Computed values

Task: estimate the r2SCAN result for HfTiSi (P4/nmm) (+0.8% uniaxial strain along [110]).
Answer: mean lateral strain ε_lat -0.165 %

Q: What does r2SCAN give for CV2 (P-3m1) (-2.4% uniaxial strain along [11-20])?
A: The mean lateral strain ε_lat is 0.591 %.

Q: What does r2SCAN give for vanadium aluminum carbide MAX phase (P6₃/mmc) (+1.5% uniaxial strain along [1-100])?
A: The mean lateral strain ε_lat is -0.310 %.

Task: estimate the r2SCAN result for ordered Sn₀.₂₅Si₀.₇₅ (P3m1) (-2% uniaxial strain along [0001]).
Answer: mean lateral strain ε_lat 0.313 %

Task: estimate the r2SCAN+D3(BJ) result for ordered ZnSi₀.₅Ge₀.₅Se₃ (R3) (+0.75% uniaxial strain along [0001]).
Answer: mean lateral strain ε_lat -0.046 %

Task: estimate the r2SCAN result for Ca₂Rh₃Ni (R3̄m) (+1% uniaxial strain along [1-100]).
Answer: mean lateral strain ε_lat -0.317 %

Task: estimate the r2SCAN result for ordered Hg₀.₆Zn₀.₄Te (I4̄m2) (-2.4% uniaxial strain along [001]).
Answer: mean lateral strain ε_lat 0.954 %

Task: estimate the r2SCAN result for SrPdAuSi₂ (I4̄m2) (+1.2% uniaxial strain along [110]).
Answer: mean lateral strain ε_lat -0.411 %

Q: What does r2SCAN give for rhombohedral LAO (R3̄c) (+2% uniaxial strain along [11-20])?
A: The mean lateral strain ε_lat is -0.449 %.

Task: estimate the r2SCAN result for LiO (P-62m) (+1% uniaxial strain along [1-100]).
Answer: mean lateral strain ε_lat -0.135 %

Task: estimate the r2SCAN result for Zr₆WPt (I4/mmm) (-2.4% uniaxial strain along [110]).
Answer: mean lateral strain ε_lat 0.845 %

Task: estimate the r2SCAN result for Ga₂SiTe (I4̄2d) (+1% uniaxial strain along [001]).
Answer: mean lateral strain ε_lat -0.298 %

Q: What does r2SCAN give for B₃N₂P (I4̄m2) (-1.6% uniaxial strain along [110])?
A: The mean lateral strain ε_lat is 0.291 %.

Q: What does r2SCAN give for HfSn₃O₈ (P4̄m2) (-1.5% uniaxial strain along [001])?
A: The mean lateral strain ε_lat is 0.466 %.

Q: What does r2SCAN give for Al4P3Sb (R3m) (+2.4% uniaxial strain along [0001])?
A: The mean lateral strain ε_lat is -0.467 %.

Q: What does r2SCAN give for Ti2Ag (I4/mmm) (-1.5% uniaxial strain along [001])?
A: The mean lateral strain ε_lat is 0.652 %.